| formula | system | functional | remark | result |
|---|---|---|---|---|
| CH3CH(CH3)OH* dissociation to CH3C(CH3)OH* + H* on PF3/Mo(110) with 3.6 PF3 species/nm² | A = 1.12 nm² | harmonic transition-state theory on RPBE//rev-vdW-DF2 | may be too fast, as any rise to the separated fragments isn't counted | log₁₀ of the forward rate constant kf (s⁻¹) at 200 °C -0.6; log₁₀ of the forward rate constant kf (s⁻¹) at 300 °C 1.6; log₁₀ of the forward rate constant kf (s⁻¹) at 400 °C 3.2 |
| SiH3CH3* → SiH2CH3* + H* over Si-terminated CoSi2(111) in the presence of 3.6 CO per nm² | A = 1.12 nm² | harmonic transition-state theory on rev-vdW-DF2 | this method missed its lab check on clean surfaces' barriers | log₁₀ of the forward rate constant kf (s⁻¹) at 200 °C 6.5; log₁₀ of the forward rate constant kf (s⁻¹) at 300 °C 7.5; log₁₀ of the forward rate constant kf (s⁻¹) at 400 °C 8.2; log10(k_rev/s⁻¹) at 300 °C, per site at unit coverages 5.0 |
| reaction Cu(dmap)2* → Cu(CH3N(CH3)CH2C(CH3)O)(dmap)* + H* on Al-terminated θ-CuAl2(001) precovered with 21.9 Cu per nm² | 1.83 nm² cell, dmap: 1-dimethylamino-2-propoxide | harmonic transition-state theory on rev-vdW-DF2 | this method missed its lab check on clean surfaces' barriers; the surface itself rearranges; a bond is so stretched that an adsorbate may be little more than its pieces; the layer has a lower arrangement that the search missed; the barrier may be far too high, as the path may not begin at the reactant's lowest pose; the layer rearranges into a lower form than its reference; the layer is metastable; may be too fast, as any rise to the separated fragments isn't counted | log₁₀ of the forward rate constant kf (s⁻¹) at 200 °C 1.9; log₁₀ of the forward rate constant kf (s⁻¹) at 300 °C 4.0; log₁₀ of the forward rate constant kf (s⁻¹) at 400 °C 5.4 |
| elementary step Ir(cyclo[C(CH2)CHCHCHCH])(ads) → Ir(ads) + cyclo[C(CH2)CHCHCHCH](ads) on the Ir(211) surface | - | harmonic transition-state theory on rev-vdW-DF2 | this method missed its lab check on barriers; an adsorbate's ring lies on the surface, and has nearly left its metal | log₁₀ of the forward rate constant kf (s⁻¹) at 200 °C 2.3; log₁₀ of the forward rate constant kf (s⁻¹) at 300 °C 4.2; log₁₀ of the forward rate constant kf (s⁻¹) at 400 °C 5.6 |
| reaction RuCl2(CO)3* → RuCl2(CO)2* + CO* on Ru/Si-terminated CsCl-type RuSi(110) precovered with 3.1 N(CH3)2 per nm² | A = 0.97 nm² | harmonic transition-state theory on optB88-vdW//rev-vdW-DF2 | the same calculation in rev-vdW-DF2 missed its lab check on clean surfaces' barriers; the surface itself rearranges; the layer rearranges into a higher form than its reference, and a lower one may exist; may be too fast, as any rise to the separated fragments isn't counted; further bonds break past the saddle | log₁₀ of the forward rate constant kf (s⁻¹) at 200 °C 7.1; log₁₀ of the forward rate constant kf (s⁻¹) at 300 °C 8.1; log₁₀ of the forward rate constant kf (s⁻¹) at 400 °C 8.7; log10 of the reactive sticking coefficient at 300 °C, neglecting site blocking by the layer 0.0 |
| the reaction Al(CH3CH(CH2)CH3)2(EtCp)* → Al(CH3CH(CH2)CH3)(EtCp)* + CH3CH(CH2)CH3* on Al/Co-terminated CoAl(110) | - | harmonic transition-state theory on RPBE//rev-vdW-DF2 | the program warned about an electronic state; an adsorbate's ring lies on the surface, and has nearly left its metal | log₁₀ of the forward rate constant kf (s⁻¹) at 200 °C 9.5; log₁₀ of the forward rate constant kf (s⁻¹) at 300 °C 10.0; log₁₀ of the forward rate constant kf (s⁻¹) at 400 °C 10.4; log10(k_rev/s⁻¹) at 300 °C, per site at unit coverages 3.1 |
| MoO2Cl2* → MoOCl2* + O* on Cl-precovered, Si-terminated tetragonal MoSi2(112) (4.8 Cl/nm²) | A = 1.24 nm² | harmonic transition-state theory on rev-vdW-DF2 | this method missed its lab check on clean surfaces' barriers; the surface itself rearranges; the layer rearranges into a higher form than its reference, and a lower one may exist; the saddle has no imaginary mode on a rigid slab; may be too fast, as any rise to the separated fragments isn't counted | log₁₀ of the forward rate constant kf (s⁻¹) at 200 °C 9.2; log₁₀ of the forward rate constant kf (s⁻¹) at 300 °C 9.8; log₁₀ of the forward rate constant kf (s⁻¹) at 400 °C 10.2 |
| the reaction Zr(CH3O)(MeCp)2(CH3)* → Zr(MeCp)2(CH3)* + CH3O* on Si-terminated ZrSi2(021) (axes c < a < b) | - | harmonic transition-state theory on optB88-vdW//rev-vdW-DF2 | the same calculation in rev-vdW-DF2 missed its lab check on barriers; an earlier saddle may be higher; only an estimate, as no saddle converged | log₁₀ of the forward rate constant kf (s⁻¹) at 200 °C 2.6; log₁₀ of the forward rate constant kf (s⁻¹) at 300 °C 4.2; log₁₀ of the forward rate constant kf (s⁻¹) at 400 °C 5.3; log10(k_rev/s⁻¹) at 300 °C, per site at unit coverages 0.7; log10 γ at 300 °C, γ = reaction probability per gas-surface collision -2.7 |
| the reaction CCCHCHCC* → CCHCHCC* + C* on Rh(100) | - | harmonic transition-state theory on r2SCAN+rVV10//rev-vdW-DF2 | the same calculation in rev-vdW-DF2 missed its lab check on barriers | log₁₀ of the forward rate constant kf (s⁻¹) at 200 °C -0.9; log₁₀ of the forward rate constant kf (s⁻¹) at 300 °C 1.7; log₁₀ of the forward rate constant kf (s⁻¹) at 400 °C 3.5; log10(k_rev/s⁻¹) at 300 °C, per site at unit coverages -0.7 |
| the reaction Al(CH3)2Cl* → Al(CH3)Cl* + CH3* on Al/Ni-terminated NiAl(110) precovered with 3.0 Me-amd per nm² | 1.64 nm² cell, Me-amd: N,N'-dimethylacetamidinate | harmonic transition-state theory on optB88-vdW//rev-vdW-DF2 | the same calculation in rev-vdW-DF2 missed its lab check on clean surfaces' barriers; may be too fast, as any rise to the separated fragments isn't counted | log₁₀ of the forward rate constant kf (s⁻¹) at 200 °C 0.9; log₁₀ of the forward rate constant kf (s⁻¹) at 300 °C 2.5; log₁₀ of the forward rate constant kf (s⁻¹) at 400 °C 3.7 |
| the reaction SiH2Br2* → SiHBr2* + H* on Si-terminated Mo5Si3(110) | - | harmonic transition-state theory on optB88-vdW//rev-vdW-DF2 | the same calculation in rev-vdW-DF2 missed its lab check on barriers; it probably has a faster way to split; no saddle was found on the path | log₁₀ of the forward rate constant kf (s⁻¹) at 200 °C 12.9; log₁₀ of the forward rate constant kf (s⁻¹) at 300 °C 13.0; log₁₀ of the forward rate constant kf (s⁻¹) at 400 °C 13.1; log10(k_rev/s⁻¹) at 300 °C, per site at unit coverages 5.9; log10 γ at 300 °C, γ = reaction probability per gas-surface collision 0.0 |
| dissociation of adsorbed SiBrI2 to adsorbed SiI2 and Br on Sc/Si-terminated ScSi(010) (unit cell with c < a < b) | - | harmonic transition-state theory on RPBE//rev-vdW-DF2 | the saddle is mainly another motion than the bond's breaking; a reactant or product has no intact minimum; further bonds break past the saddle | log₁₀ of the forward rate constant kf (s⁻¹) at 200 °C 12.2; log₁₀ of the forward rate constant kf (s⁻¹) at 300 °C 12.2; log₁₀ of the forward rate constant kf (s⁻¹) at 400 °C 12.3 |
| bond cleavage in SiF2N(CH3)2* to yield N(CH3)2* and SiF2* on the Si-terminated HfSi(210) slab (bulk cell with b < c < a) | - | harmonic transition-state theory on rev-vdW-DF2 | this method missed its lab check on barriers | log₁₀ of the forward rate constant kf (s⁻¹) at 200 °C 6.8; log₁₀ of the forward rate constant kf (s⁻¹) at 300 °C 8.0; log₁₀ of the forward rate constant kf (s⁻¹) at 400 °C 8.9; log10(k_rev/s⁻¹) at 300 °C, per site at unit coverages 11.5 |
| Langmuir–Hinshelwood reaction between MoF5* and H* giving MoF4* and HF* on Mo/N-terminated beta-Mo2N(001) | - | harmonic transition-state theory on RPBE//rev-vdW-DF2 | the path's real top is probably higher; only an estimate, as no saddle converged | common logarithm of the rate constant of the forward reaction in s⁻¹ per site, at 200 °C and unit coverages -3.1; common logarithm of the rate constant of the forward reaction in s⁻¹ per site, at 300 °C and unit coverages -0.1; common logarithm of the rate constant of the forward reaction in s⁻¹ per site, at 400 °C and unit coverages 2.0 |
| reaction Co(acac)3* → Co(acac)2* + acac* on Co/Si-terminated CoSi(100) precovered with 14.1 Si per nm² | 1.56 nm² cell, acac: acetylacetonate | harmonic transition-state theory on RPBE//rev-vdW-DF2 | the surface itself rearranges; may be too fast, as any rise to the separated fragments isn't counted; the reactant is unbound in this method, so this means little | log₁₀ of the forward rate constant kf (s⁻¹) at 200 °C 13.0; log₁₀ of the forward rate constant kf (s⁻¹) at 300 °C 13.1; log₁₀ of the forward rate constant kf (s⁻¹) at 400 °C 13.1 |
| reaction Ti(N(CH3)2)2Cl2* + SiH3* → Ti(N(CH3)2)2Cl* + SiH3Cl* on Si-terminated C49-TiSi2(021) (axes a < c < b) | - | harmonic transition-state theory on r2SCAN+rVV10//rev-vdW-DF2 | the same calculation in rev-vdW-DF2 missed its lab check on barriers | common logarithm of the rate constant of the forward reaction in s⁻¹ per site, at 200 °C and unit coverages 0.7; common logarithm of the rate constant of the forward reaction in s⁻¹ per site, at 300 °C and unit coverages 2.8; common logarithm of the rate constant of the forward reaction in s⁻¹ per site, at 400 °C and unit coverages 4.3; log10(k_rev/s⁻¹) at 300 °C, per site at unit coverages 10.8 |
| reaction Ru(PhEt)(chd)* → Ru(cyclo[C(CH2CH2)CHCHCHCHCH])(chd)* + H* on Ru(10-15) precovered with 5.9 O per nm² | 1.69 nm² cell, PhEt: ethylbenzene, chd: 1,3-cyclohexadiene | harmonic transition-state theory on optB88-vdW//rev-vdW-DF2 | the same calculation in rev-vdW-DF2 missed its lab check on clean surfaces' barriers; a bond is so stretched that an adsorbate may be little more than its pieces; the layer rearranges into a higher form than its reference, and a lower one may exist; the search may have missed a lower arrangement of the layer; may be too fast, as any rise to the separated fragments isn't counted | log₁₀ of the forward rate constant kf (s⁻¹) at 200 °C 5.6; log₁₀ of the forward rate constant kf (s⁻¹) at 300 °C 6.8; log₁₀ of the forward rate constant kf (s⁻¹) at 400 °C 7.6 |
| reaction Al(dmap)I* → AlI* + dmap* on Al-terminated Ni2Al3(10-11) | dmap: 1-dimethylamino-2-propoxide | harmonic transition-state theory on r2SCAN+rVV10//rev-vdW-DF2 | the same calculation in rev-vdW-DF2 missed its lab check on barriers; DFT didn't follow the whole path | log₁₀ of the forward rate constant kf (s⁻¹) at 200 °C 2.8; log₁₀ of the forward rate constant kf (s⁻¹) at 300 °C 4.6; log₁₀ of the forward rate constant kf (s⁻¹) at 400 °C 5.9; log10(k_rev/s⁻¹) at 300 °C, per site at unit coverages 5.0 |
| the reaction Si3H8* → SiH3SiHSiH3* + H* on Si-terminated TaSi2(10-12) precovered with 3.9 N(CH3)2 per nm² | 1.53 nm² cell | harmonic transition-state theory on rev-vdW-DF2 | this method missed its lab check on clean surfaces' barriers; an adsorbed state may be short-lived; it may split as it lands; the saddle has no imaginary mode on a rigid slab; the layer rearranges into a higher form than its reference, and a lower one may exist; the saddle is mainly another motion than the bond's breaking | log₁₀ of the forward rate constant kf (s⁻¹) at 200 °C 1.9; log₁₀ of the forward rate constant kf (s⁻¹) at 300 °C 3.2; log₁₀ of the forward rate constant kf (s⁻¹) at 400 °C 4.1 |
| reaction MoO2Cl2* + Si* → MoO2Cl* + SiCl* on Si-terminated Mo3Si(110) precovered with 11.8 O per nm² | A = 1.35 nm² | harmonic transition-state theory on r2SCAN+rVV10//rev-vdW-DF2 | the same calculation in rev-vdW-DF2 missed its lab check on clean surfaces' barriers; the surface itself rearranges; the layer rearranges into a higher form than its reference, and a lower one may exist; it may split as it lands; the layer has a lower arrangement that the search missed; the barrier may be too high, as the path starts above the reactants' lowest state | common logarithm of the rate constant of the forward reaction in s⁻¹ per site, at 200 °C and unit coverages -29.7; common logarithm of the rate constant of the forward reaction in s⁻¹ per site, at 300 °C and unit coverages -22.2; common logarithm of the rate constant of the forward reaction in s⁻¹ per site, at 400 °C and unit coverages -16.9 |
| the reaction CH3C(CH2)NC(CH2)NC(CH2)CH3* → CH3C(CH)NC(CH2)NC(CH2)CH3* + H* on Al/Cu-terminated η2-CuAl(001) (axes b < c < a) | - | harmonic transition-state theory on optB88-vdW//rev-vdW-DF2 | the same calculation in rev-vdW-DF2 missed its lab check on barriers | log₁₀ of the forward rate constant kf (s⁻¹) at 200 °C 4.2; log₁₀ of the forward rate constant kf (s⁻¹) at 300 °C 5.8; log₁₀ of the forward rate constant kf (s⁻¹) at 400 °C 7.0; log10(k_rev/s⁻¹) at 300 °C, per site at unit coverages 4.6 |
| the reaction Al(C2H5)Cl2* → Al(C2H5)Cl* + Cl* on Al/Ru-terminated RuAl(110) | - | harmonic transition-state theory on rev-vdW-DF2 | this method missed its lab check on barriers; the saddle is mainly another motion than the bond's breaking | log₁₀ of the forward rate constant kf (s⁻¹) at 200 °C 10.4; log₁₀ of the forward rate constant kf (s⁻¹) at 300 °C 10.9; log₁₀ of the forward rate constant kf (s⁻¹) at 400 °C 11.3; log10(k_rev/s⁻¹) at 300 °C, per site at unit coverages 11.6; log10 γ at 300 °C, γ = reaction probability per gas-surface collision 0.0 |
| dissociation of adsorbed AlH(dmap) into adsorbed AlH and adsorbed dmap on Ni(111) | dmap: 1-dimethylamino-2-propoxide | harmonic transition-state theory on RPBE//rev-vdW-DF2 | DFT didn't follow the whole path | log₁₀ of the forward rate constant kf (s⁻¹) at 200 °C 10.4; log₁₀ of the forward rate constant kf (s⁻¹) at 300 °C 10.9; log₁₀ of the forward rate constant kf (s⁻¹) at 400 °C 11.2; log10(k_rev/s⁻¹) at 300 °C, per site at unit coverages 10.3 |
| SiH3Cl* → SiH3* + Cl*, Ni/Si-terminated NiSi(111), 1.3 iPr-amd nm⁻² precoverage | 1.54 nm² cell, iPr-amd: N,N'-diisopropylacetamidinate | harmonic transition-state theory on RPBE//rev-vdW-DF2 | an adsorbed state may be short-lived; only an estimate, as no saddle converged; the reactant is unbound in this method, so this means little | log₁₀ of the forward rate constant kf (s⁻¹) at 200 °C 2.2; log₁₀ of the forward rate constant kf (s⁻¹) at 300 °C 3.8; log₁₀ of the forward rate constant kf (s⁻¹) at 400 °C 5.0 |